the Ti-Pd compound TiPd3 [I4/mmm, No. 139] was studied in DFT (r2SCAN), where its ρ equals 10.31 g cm⁻³, its decomposition energy ΔEd (compound minus competing phases) equals 14 meV/atom, its E_coh per atom equals 4.89 eV atom⁻¹ and its D(EF) equals 0.26 per eV per atom.
Within DFT (r2SCAN), the potassium sodium aluminum fluoride KNa2Al3F12 [C2/m, No. 12] is found to have a ρ of 2.51 g cm⁻³ and an E_coh per atom of 4.93 eV atom⁻¹.
palladium hydride (PdH) [Fm-3m, No. 225] was studied in DFT (PBEsol), where its ρ equals 10.57 g cm⁻³ and its D(EF) equals 0.23 per eV per atom.
Sc2Cu2Ba3O5S2 [I4/mmm, No. 139] was studied in DFT (r2SCAN), where its ρ equals 5.50 g cm⁻³, its decomposition energy ΔEd (compound minus competing phases) equals 27 meV/atom and its E_coh per atom equals 5.65 eV atom⁻¹.
the zinc molybdenum oxide Zn2Mo3O8 [P6_3mc, No. 186] was studied in r2SCAN+U, where its ρ equals 6.35 g cm⁻³ and its decomposition energy ΔEd (compound minus competing phases) equals 94 meV/atom.
Within DFT (r2SCAN), Rb2LiTeI [P4/nmm] is found to have a ρ of 3.60 g cm⁻³, a decomposition energy ΔEd (compound minus competing phases) of 22 meV/atom and an E_coh per atom of 2.74 eV atom⁻¹.
Within DFT (r2SCAN), the Ti-Mo-Sn compound Ti2MoSn [Cmcm, No. 63] is found to have a ρ of 7.49 g cm⁻³ and a D(EF) of 0.345 per eV per atom.
K3VO4 [P213] was studied in r2SCAN+rVV10, where its ρ equals 2.80 g cm⁻³, its decomposition energy ΔEd (compound minus competing phases) equals 13 meV/atom and its E_coh per atom equals 4.78 eV atom⁻¹.
Within DFT (r2SCAN), the Lu-Rh-Ir compound Lu2RhIr [Amm2, No. 38] is found to have a ρ of 13.50 g cm⁻³, a decomposition energy ΔEd (compound minus competing phases) of 180 meV/atom, an E_coh per atom of 6.16 eV atom⁻¹ and a D(EF) of 0.16 per eV per atom.
the Sr-Pd-Ag compound Sr2PdAg3 [Cm, No. 8] was studied in DFT (r2SCAN), where its ρ equals 6.82 g cm⁻³, its decomposition energy ΔEd (compound minus competing phases) equals 18 meV/atom, its E_coh per atom equals 3.08 eV atom⁻¹ and its D(EF) equals 0.37 per eV per atom.
Nb2B2C [P6_3/mmc, No. 194] was studied in r2SCAN+rVV10, where its ρ equals 7.19 g cm⁻³, its E_coh per atom equals 7.47 eV atom⁻¹ and its D(EF) equals 0.23 per eV per atom.
the potassium mercury arsenide KHgAs [P4/nmm, No. 129] was studied in DFT (r2SCAN), where its ρ equals 6.20 g cm⁻³, its decomposition energy ΔEd (compound minus competing phases) equals 121 meV/atom, its E_coh per atom equals 1.73 eV atom⁻¹ and its D(EF) equals 0.17 per eV per atom.
the silver zinc gallium telluride AgZn2GaTe4 [I-42m, No. 121] was studied in r2SCAN+rVV10, where its ρ equals 5.84 g cm⁻³, its decomposition energy ΔEd (compound minus competing phases) equals 5 meV/atom and its E_coh per atom equals 2.86 eV atom⁻¹.
Within DFT (r2SCAN), the thallium copper sulfide TlCu2S2 [I4/mmm, No. 139] is found to have a ρ of 6.83 g cm⁻³, a decomposition energy ΔEd (compound minus competing phases) of -12 meV/atom, an E_coh per atom of 3.51 eV atom⁻¹ and a D(EF) of 0.51 per eV per atom.
LiPdGa [Pnma] was studied in DFT (r2SCAN), where its ρ equals 7.23 g cm⁻³, its E_coh per atom equals 3.45 eV atom⁻¹ and its D(EF) equals 0.224 per eV per atom.
Within DFT (r2SCAN), TiSb12O20 [I23, No. 197] is found to have a ρ of 6.09 g cm⁻³, a decomposition energy ΔEd (compound minus competing phases) of 83 meV/atom and an E_coh per atom of 4.29 eV atom⁻¹.
Within r2SCAN+rVV10, the nickel bismuth bromide NiBi6Br [Cm, No. 8] is found to have a ρ of 9.16 g cm⁻³, a decomposition energy ΔEd (compound minus competing phases) of 40 meV/atom, an E_coh per atom of 2.81 eV atom⁻¹ and a D(EF) of 0.28 per eV per atom.
Within DFT (r2SCAN), the Hf-Re-Co compound Hf2Re3Co [R-3m, No. 166] is found to have a ρ of 16.53 g cm⁻³, an E_coh per atom of 7.06 eV atom⁻¹ and a D(EF) of 0.692 per eV per atom.
Within r2SCAN+rVV10, the rubidium ruthenium phosphide RbRu2P2 [I4/mmm, No. 139] is found to have a ρ of 5.54 g cm⁻³, a decomposition energy ΔEd (compound minus competing phases) of -76 meV/atom, an E_coh per atom of 4.97 eV atom⁻¹ and a D(EF) of 0.45 per eV per atom.
the mercury aluminum oxide HgAl2O4 [Fd-3m, No. 227] was studied in DFT (r2SCAN), where its ρ equals 6.99 g cm⁻³, its decomposition energy ΔEd (compound minus competing phases) equals 102 meV/atom and its E_coh per atom equals 5.09 eV atom⁻¹.
the hafnium zirconium oxide HfZr2O [P6_3/mmc, No. 194] was studied in DFT (r2SCAN), where its ρ equals 8.82 g cm⁻³, its decomposition energy ΔEd (compound minus competing phases) equals 124 meV/atom, its E_coh per atom equals 6.53 eV atom⁻¹ and its D(EF) equals 0.77 per eV per atom.
Within r2SCAN+rVV10, the aluminum telluride Al2Te5 [C2/m, No. 12] is found to have a ρ of 5.05 g cm⁻³, a decomposition energy ΔEd (compound minus competing phases) of -8 meV/atom and an E_coh per atom of 3.24 eV atom⁻¹.
Within r2SCAN+rVV10, barium tellurite (BaTeO3) [P2_1/m, No. 11] is found to have a ρ of 5.67 g cm⁻³, a decomposition energy ΔEd (compound minus competing phases) of -23 meV/atom and an E_coh per atom of 4.81 eV atom⁻¹.
the copper nickel oxide CuNi2O4 [Cmmm, No. 65] was studied in DFT (r2SCAN), where its ρ equals 6.07 g cm⁻³, its decomposition energy ΔEd (compound minus competing phases) equals 179 meV/atom, its E_coh per atom equals 4.34 eV atom⁻¹ and its D(EF) equals 0.29 per eV per atom.